Task: estimate the r2SCAN+rVV10 shifted to the HSE06 gap result for Cs3NbCl7 [P4/mbm, #127].
Answer: calculated onset energy in excess of the band gap E_g 1.98 eV, direct absorption onset at α = 10 μm⁻¹ 4.43 eV, direct optical absorption coefficient α at λ = 589 nm 0.00 per μm and photovoltaic efficiency limit of a 0.5 μm film from direct optical transitions 0.8 %

Q: What does r2SCAN shifted to the HSE06 gap give for Hf2PdPtSn2 [Pm, #6]?
A: The calculated onset energy in excess of the band gap E_g is 1.05 eV, the direct absorption onset at α = 10 μm⁻¹ is 2.04 eV, the direct optical absorption coefficient α at λ = 589 nm is 23 per μm and the photovoltaic efficiency limit of a 0.5 μm film from direct optical transitions is 9.9 %.

Task: estimate the r2SCAN shifted to the HSE06 gap result for LiYSe2 [R-3m].
Answer: calculated onset energy in excess of the band gap E_g 1.26 eV, direct absorption onset at α = 10 μm⁻¹ 3.67 eV, direct optical absorption coefficient α at λ = 589 nm 0.00 per μm and photovoltaic efficiency limit of a 0.5 μm film from direct optical transitions 0.4 %

Task: estimate the r2SCAN+rVV10 shifted to the HSE06 gap result for RbK2UTe4 [P2/m, #10].
Answer: calculated onset energy in excess of the band gap E_g 0.14 eV, direct absorption onset at α = 10 μm⁻¹ 1.66 eV, direct optical absorption coefficient α at λ = 589 nm 18 per μm and photovoltaic efficiency limit of a 0.5 μm film from direct optical transitions 27.5 %

Task: estimate the r2SCAN+rVV10 shifted to the HSE06 gap result for Na3Nd2ErTe6 [C2/m, #12] (remark: 4f levels left out).
Answer: calculated onset energy in excess of the band gap E_g 0.99 eV, direct absorption onset at α = 10 μm⁻¹ 2.81 eV, direct optical absorption coefficient α at λ = 589 nm 0.00 per μm and photovoltaic efficiency limit of a 0.5 μm film from direct optical transitions 5.7 %

Q: What does r2SCAN shifted to the HSE06 gap give for PbFCl-type NdSeF (remark: 4f levels left out)?
A: The calculated onset energy in excess of the band gap E_g is 0.40 eV, the direct absorption onset at α = 10 μm⁻¹ is 3.84 eV, the direct optical absorption coefficient α at λ = 589 nm is 0.84 per μm and the photovoltaic efficiency limit of a 0.5 μm film from direct optical transitions is 17.2 %.

Task: estimate the r2SCAN shifted to the HSE06 gap result for Tl2Cr2SnS6 [P-31m].
Answer: calculated onset energy in excess of the band gap E_g 0.70 eV, direct absorption onset at α = 10 μm⁻¹ 2.51 eV, direct optical absorption coefficient α at λ = 589 nm 5.3 per μm and photovoltaic efficiency limit of a 0.5 μm film from direct optical transitions 13.8 %

Q: What does r2SCAN+U shifted to the HSE06 gap give for ZnFeO3 [P-1]?
A: The calculated onset energy in excess of the band gap E_g is 0.14 eV, the direct absorption onset at α = 10 μm⁻¹ is 2.15 eV, the direct optical absorption coefficient α at λ = 589 nm is 6.2 per μm and the photovoltaic efficiency limit of a 0.5 μm film from direct optical transitions is 19.3 %.

Q: What does r2SCAN+U shifted to the HSE06 gap give for MnPtSbO6 [Pc, #7]?
A: The calculated onset energy in excess of the band gap E_g is 0.13 eV, the direct absorption onset at α = 10 μm⁻¹ is 2.05 eV, the direct optical absorption coefficient α at λ = 589 nm is 13 per μm and the photovoltaic efficiency limit of a 0.5 μm film from direct optical transitions is 21.8 %.

Q: What does r2SCAN shifted to the HSE06 gap give for EuGeN2 [I-42d, #122]?
A: The calculated onset energy in excess of the band gap E_g is 0.40 eV, the direct absorption onset at α = 10 μm⁻¹ is 2.73 eV, the direct optical absorption coefficient α at λ = 589 nm is 0.00 per μm and the photovoltaic efficiency limit of a 0.5 μm film from direct optical transitions is 8.5 %.

Task: estimate the r2SCAN+rVV10 shifted to the HSE06 gap result for Ga2TeSeS [Cc, #9].
Answer: calculated onset energy in excess of the band gap E_g 0.11 eV, direct absorption onset at α = 10 μm⁻¹ 3.12 eV, direct optical absorption coefficient α at λ = 589 nm 0.00 per μm and photovoltaic efficiency limit of a 0.5 μm film from direct optical transitions 13.4 %

Task: estimate the r2SCAN+rVV10 shifted to the HSE06 gap result for C28H26Si2 [P-1, #2].
Answer: calculated onset energy in excess of the band gap E_g 0.07 eV, direct absorption onset at α = 10 μm⁻¹ 1.54 eV, direct optical absorption coefficient α at λ = 589 nm 0.00 per μm and photovoltaic efficiency limit of a 0.5 μm film from direct optical transitions 25.8 %

Task: estimate the r2SCAN+U shifted to the HSE06 gap result for MgUF5 [C2/c, #15].
Answer: calculated onset energy in excess of the band gap E_g 0.65 eV, direct absorption onset at α = 10 μm⁻¹ 4.27 eV, direct optical absorption coefficient α at λ = 589 nm 0.00 per μm and photovoltaic efficiency limit of a 0.5 μm film from direct optical transitions 2.2 %

Q: What does r2SCAN shifted to the HSE06 gap give for BaSn2O3 [C2, #5]?
A: The calculated onset energy in excess of the band gap E_g is 0.22 eV, the direct absorption onset at α = 10 μm⁻¹ is 2.85 eV, the direct optical absorption coefficient α at λ = 589 nm is 0.00 per μm and the photovoltaic efficiency limit of a 0.5 μm film from direct optical transitions is 8.5 %.

Q: What does r2SCAN+U shifted to the HSE06 gap give for La4Co3MnO12 [P-1, #2]?
A: The calculated onset energy in excess of the band gap E_g is 0.21 eV, the direct absorption onset at α = 10 μm⁻¹ is 1.41 eV, the direct optical absorption coefficient α at λ = 589 nm is 24 per μm and the photovoltaic efficiency limit of a 0.5 μm film from direct optical transitions is 26.9 %.

Q: What does r2SCAN shifted to the HSE06 gap give for Ag2NpO4 [C2/m]?
A: The calculated onset energy in excess of the band gap E_g is 0.06 eV, the direct absorption onset at α = 10 μm⁻¹ is 2.74 eV, the direct optical absorption coefficient α at λ = 589 nm is 0.00 per μm and the photovoltaic efficiency limit of a 0.5 μm film from direct optical transitions is 10.9 %.

Task: estimate the r2SCAN shifted to the HSE06 gap result for SmDyEr2N4 [P2/m, #10] (remark: 4f levels left out).
Answer: calculated onset energy in excess of the band gap E_g 0.28 eV, direct absorption onset at α = 10 μm⁻¹ 1.27 eV, direct optical absorption coefficient α at λ = 589 nm 21 per μm and photovoltaic efficiency limit of a 0.5 μm film from direct optical transitions 22.1 %

Task: estimate the r2SCAN shifted to the HSE06 gap result for AgHfGeO5 [C2/c, #15].
Answer: calculated onset energy in excess of the band gap E_g 0.12 eV, direct absorption onset at α = 10 μm⁻¹ 2.26 eV, direct optical absorption coefficient α at λ = 589 nm 0.00 per μm and photovoltaic efficiency limit of a 0.5 μm film from direct optical transitions 13.5 %

Task: estimate the r2SCAN shifted to the HSE06 gap result for KAg2AsO4 [I-42m, #121].
Answer: calculated onset energy in excess of the band gap E_g 1.09 eV, direct absorption onset at α = 10 μm⁻¹ 4.46 eV, direct optical absorption coefficient α at λ = 589 nm 0.00 per μm and photovoltaic efficiency limit of a 0.5 μm film from direct optical transitions 3.4 %

Task: estimate the r2SCAN shifted to the HSE06 gap result for Ce3AlVS7 [P63, #173].
Answer: calculated onset energy in excess of the band gap E_g 0.01 eV, direct absorption onset at α = 10 μm⁻¹ 2.97 eV, direct optical absorption coefficient α at λ = 589 nm 0.00 per μm and photovoltaic efficiency limit of a 0.5 μm film from direct optical transitions 11.4 %

Q: What does r2SCAN+rVV10 shifted to the HSE06 gap give for Cs2SrSnBr6 [P4/mmm, #123]?
A: The calculated onset energy in excess of the band gap E_g is 0.02 eV, the direct absorption onset at α = 10 μm⁻¹ is 2.78 eV, the direct optical absorption coefficient α at λ = 589 nm is 7.9 per μm and the photovoltaic efficiency limit of a 0.5 μm film from direct optical transitions is 27.8 %.

Q: What does r2SCAN shifted to the HSE06 gap give for MnScGaS4 [Pnma, #62]?
A: The calculated onset energy in excess of the band gap E_g is 0.30 eV, the direct absorption onset at α = 10 μm⁻¹ is 2.98 eV, the direct optical absorption coefficient α at λ = 589 nm is 0.00 per μm and the photovoltaic efficiency limit of a 0.5 μm film from direct optical transitions is 10.9 %.

Q: What does r2SCAN+rVV10 shifted to the HSE06 gap give for Cs2SeCl2F4 [I4/mmm]?
A: The calculated onset energy in excess of the band gap E_g is 0.01 eV, the direct absorption onset at α = 10 μm⁻¹ is 3.48 eV, the direct optical absorption coefficient α at λ = 589 nm is 0.00 per μm and the photovoltaic efficiency limit of a 0.5 μm film from direct optical transitions is 1.4 %.

Task: estimate the r2SCAN shifted to the HSE06 gap result for RbNa2PdO2 [Pnnm, #58].
Answer: calculated onset energy in excess of the band gap E_g 0.06 eV, direct absorption onset at α = 10 μm⁻¹ 3.73 eV, direct optical absorption coefficient α at λ = 589 nm 0.018 per μm and photovoltaic efficiency limit of a 0.5 μm film from direct optical transitions 16.6 %